With r2SCAN on r2SCAN+rVV10 geometries, we obtain for one H2O molecule in a-Si2N2O (at the minimum-energy site of one simulation cell, centre 2.23 Å from the closest atom of the guest-free glass, closest contact H···N = 1.69 Å) (remark: not checked against measurements; a learned potential made the glass; for the intact gas, which may also react with the glass) a solution energy (relative to the free gas, negative if bound) of -0.49 eV. With DD-PBE0 on HSE06 geometries, we obtain for an yttrium dopant on a hafnium site next to an oxygen vacancy in m-HfO2 (charge 0, spin 1/2, on the O site with 3 Hf at a mean 2.08 Å, about C1 symmetry, nucleus: Y with 6 O at 2.14 to 2.29 Å, part of the defect, 4.03 Å from the atom with the most spin) a ∫(ρ↑ − ρ↓) dV over the atom's Voronoi cell of 0.162 electrons. Calculations on ZnEt2 adsorbed on bare rutile TiO2(110) (coverage 0.87 per nm², intact) with HSE06-D3//r2SCAN+rVV10 (remark: not checked against measurements; depends on the slab's thickness; at best metastable, as a reacted form is lower in r2SCAN+rVV10) yield a binding energy to the surface (negative if bound) of -1.13 eV. With r2SCAN-D4//ωB97X-D3(BJ), we obtain for the loss of PF3 from Ru(CO)4(PF3) to give Ru(CO)4 in the gas phase (remark: not checked against measurements) a D_0 of 1.50 eV. Calculations on zinc blende AlN doped with 33.3% Gd on the cation sites (fully relaxed, single Al32Gd16N48 SQS) with r2SCAN+rVV10 (remark: not checked against measurements) yield an E − E_wz of 83.9 meV per formula unit. With scalar-relativistic MP2, we obtain for a pair of neutral O and Pb atoms in vacuum (lowest-lying state found, measured from the free-atom dissociation limit) (remark: not checked against measurements; lacks spin-orbit coupling, which matters here) an E_int at R = 1.5 Å of 0.173 eV, an E_int at R = 1.6 Å of -2.887 eV and an E_int at R = 1.8 Å of -5.430 eV. With rev-vdW-DF2, we obtain for CH2CHCCH adsorbed on Al/Ir-terminated IrAl(110) (remark: this method missed its lab check) a ΔE_ads (negative for stable adsorption) of -2.94 eV and a ΔE_f [CH4(g)/H2(g) reference] of 3.97 eV. With r2SCAN+rVV10, we obtain for B4-type GaN with 16.7% of its cation sites occupied by Sc, columnar dopant ordering along the c axis (Ga40Sc8N48 supercell, cell shape and volume relaxed to zero stress) (remark: not checked against measurements) a static k value perpendicular to the c-axis at fixed strain of 10.15 and a static dielectric tensor component ε_33 at fixed strain of 11.60. Calculations on an individual W ad-atom on W(110) whose topmost layer has one in four atoms replaced by Mg with r2SCAN+rVV10 (remark: the added element's arrangement is assumed) yield a shortest distance to an W atom at the most stable adsorption site of 2.48 Å, a height h at the preferred adsorption site, above the top atom of the clean surface of 1.12 Å, a QTAIM (Bader) charge at the minimum-energy site of -0.52 e and a magnitude of the adatom's Hirshfeld magnetic moment (spin only) at the lowest-energy site of 0.00 μB. Calculations on a silicon interstitial defect in hexagonal La2O3 (#164) with HSE06 (remark: r2SCAN misplaces the host's 4f levels; a lower state may be missing; the host's gap may be too narrow; this method missed its lab check) yield a trap level E_t − E_v (4+/2+) of 3.48 eV, a trap depth E_c − E_t (4+/2+) of 1.80 eV, a trap level E_t − E_v (2+/0) of 4.17 eV and a trap depth E_c − E_t (2+/0) of 1.10 eV. Calculations on an H atom (neighbours Zn at 1.58 Å (which has 3 O), Zn at 1.68 Å (4 O); nearest O at 2.51 and 2.51 Å) at an O vacancy holding two H (charge 0; as two H on metals; the missing O was bonded to 1 Ga and 3 Zn; nearest metals Ga at 1.9 Å, Zn at 2.0 Å, Zn at 2.0 Å, Zn at 2.3 Å and Ga at 3.4 Å) in amorphous indium gallium zinc oxide with an atomic ratio of In:Ga:Zn = 1:3:6 with HSE06 on r2SCAN geometries (remark: such values missed their lab check, which had only other elements; a learned potential made the glass) yield a C_Q (e²qQ/h) of ²H of 0.071 MHz and a quadrupolar asymmetry parameter η_Q of 0.48. With harmonic transition-state theory on RPBE//rev-vdW-DF2, we obtain for CCH2CHC(ads) → CCHCHC(ads) + H(ads) on the Ir(211) surface a log10 k_f(200 °C) in s⁻¹ of 1.7, a log10 k_f(300 °C) in s⁻¹ of 3.6, a log10 k_f(400 °C) in s⁻¹ of 5.0 and a lg(k_rev/s⁻¹) at 300 °C, site-normalised, unit coverages of 1.0.